Crystal  Space group  Case  Method  Remark  Result
barium thorium silver selenide (Ba2ThAg2Se5)  No. 12  (010) surface, 6.5 Å slab  HSE  -  theoretical direct gap E_g,dir 1.786 eV
Sn6AsTe3S2  No. 12  (010) surface, 12.7 Å slab  r²SCAN  -  density of electronic states g(E) within roughly 0.2 eV on either side of the Fermi level 0.286 states/eV per atom
ordered Cs0.5Rb0.5AgS0.5Se0.5  No. 6  -  HSE  -  theoretical band-gap energy 2.64 eV
hafnium sulfide (Hf4S)  No. 13  (001) surface, 8.6 Å slab  r²SCAN  -  WF 3.25 eV
Au3Sn2Ge2  C2/m  -  PET-OMat-S (machine-learned potential)  without LO-TO splitting  highest-frequency Γ mode without LO–TO splitting 198 1/cm
strontium lanthanum gold germanide (SrLaAuGe)  No. 216  Al_{Ge}, on 1 of 8 sublattice sites  SG4  -  density of electronic states g(E) within roughly 0.4 eV on either side of the Fermi level 0.373 states/eV per atom
lanthanum platinum gallium silicide (La2Pt4Ga3Si)  No. 21  neutral Va_{Ga} (5-fold site), 30-site supercell  r²SCAN  -  density of electronic states g(E) within roughly 0.4 eV on either side of the Fermi level 0.483 states/eV per atom
Ga5NPAs3  No. 8  (010) surface, 7.6 Å slab  HSE  -  theoretical direct gap E_g,dir 2.086 eV
Au7Ag5 intermetallic  No. 12  (010) surface, 13.0 Å slab  HSE  -  WF 4.61 eV
Au2HgGeS4  Pmn21  -  GGA-PBEsol  -  formation enthalpy -0.11 eV per atom
La2Pd4InGe3  P-4m2  neutral Ge vacancy (4-fold site), 30-atom cell  HSEsol  -  density of electronic states g(E) within roughly 0.4 eV on either side of the Fermi level 0.526 states/eV per atom
Cs2SiF6  No. 225  Ga_{Si}, on 1 of 4 sublattice sites  DFT-LDA  -  M_tot per cell 0.998 μ_B; highest spin moment of any atom 0.122 μ_B